First-principles data

* VOs (Pm-3m), neutral V vacancy, 32-atom cell: SCAN+rVV10 average DOS within approximately ±0.4 eV of the Fermi level 0.990 states/eV per atom
* monoclinic indium tantalum oxide InTaO<sub>3</sub> (C2/m): r2SCAN (remark: doubtful) reciprocal of the direction-averaged inverse hole effective mass 1.683 mₑ
* orthorhombic potassium gallium hydride KGaH<sub>2</sub> (Cmcm): PBEsol computed E<sub>gap</sub> 1.18 eV
* monoclinic intermetallic PtSn<sub>2</sub> (0 1 0) surface (P2<sub>1</sub>/c), film thickness 13.1 Å: HSE06 average DOS within approximately ±0.2 eV of the Fermi level 0.324 states/eV per atom
* Ti<sub>5</sub>Al<sub>2</sub>C<sub>3</sub> MAX phase, aluminum-site ruthenium, 1 in every 8 substituted: r2SCAN average DOS within approximately ±0.4 eV of the Fermi level 0.438 states/eV per atom
* ScBiSe (P4/nmm), (110) surface, 10.8 Å film: LDA work function 3.88 eV
* tetragonal intermetallic Ca<sub>2</sub>Au<sub>4</sub>AgGa<sub>3</sub> (P-4m2), gallium-site aluminum (8-fold site), doped with 16.7% aluminum: N12 average DOS within approximately ±0.4 eV of the Fermi level 0.430 states/eV per atom
* monoclinic ordered Sn<sub>0.25</sub>Ge<sub>0.75</sub>O<sub>2</sub> (C2/m), neutral interstitial oxygen, 36-atom supercell, elemental reference states: r2SCAN formation enthalpy 3.30 eV
* NiAs-type aluminum phosphide, neutral vacancy on the aluminum sublattice, 72-atom cell, P-rich growth conditions: MACE-MPA-0 (machine-learned potential) formation enthalpy 1.21 eV
* orthorhombic zirconium iridium nitride Zr<sub>3</sub>IrN (Cmcm), zirconium-site hafnium (15-fold site), 1 in every 18 substituted: vdW-DF-cx average DOS within approximately ±0.4 eV of the Fermi level 0.610 states/eV per atom
* cubic intermetallic LaYGaAl (F-43m), neutral lanthanum antisite on the yttrium site, 32-atom supercell, elemental reference states: PBEsol formation enthalpy 0.29 eV
* MoSiC2 (P-4m2), neutral Si-on-Mo antisite, 32-atom cell, from the pure elements: PBEsol formation enthalpy -1.65 eV